Simulation summary

crystal	case	method	remark	activation energy from the adsorbed state [eV]	E(TS) − E(separated reactants) [eV]
α-cristobalite SiO₂(101) with 4.9 × 10¹⁴ Si-CH₃ cm⁻²	etch step (*O)3Si(CH3) + HF(g) → (*O)2SiF(CH3) + *OH (HF breaking the Si-O back bond), cell area 1.63 nm²	HSE06-D3(BJ)//r2SCAN+rVV10 with a ωB97M-V cluster correction	r2SCAN+rVV10 missed its lab check on barriers; a higher saddle may lie on the way; the saddle covers only a later part of the step	1.29	0.90